Computed values

DFT (PBE) gives cubic rubidium trifluorozincate (+1.5% biaxial strain parallel to (111), zero out-of-plane strain) (remark: without LO-TO splitting) a top zone-centre optical mode of 306 cm^-1.
DFT-LDA predicts that rhombohedral potassium niobium oxide (R3m, No. 160) has a conduction-band effective mass of 0.46 m0.
TPSS gives antifluorite potassium hexachlorostannate(IV) a calculated smallest direct gap of 2.804 eV.
HSE06@PBE predicts that InGaAl4N6 (Cm) (-3% biaxial strain in the (010) plane) has a calculated VBM–CBM gap of 3.67 eV.